compound, symmetry, theory, Ta–neighbour distance averaged over the 14 closest atoms [Å]
ZrTaW2Si8, C222, DFT (PBEsol), 2.845
TaZrHf2Si8, "C222, orthorhombic", DFT (PBE), 2.928